DFT results

## reduced-density amorphous InGaZnO4 (ρ = 5.53 g cm⁻³), Zn atom (bonded to 4 O at 1.92 to 2.02 Å), defect-free, quenched sample 6
r²SCAN results
remark: such values missed their lab check; a learned potential made the glass
⁶⁷Zn C_Q: 20.9 MHz
electric field gradient asymmetry parameter: 0.79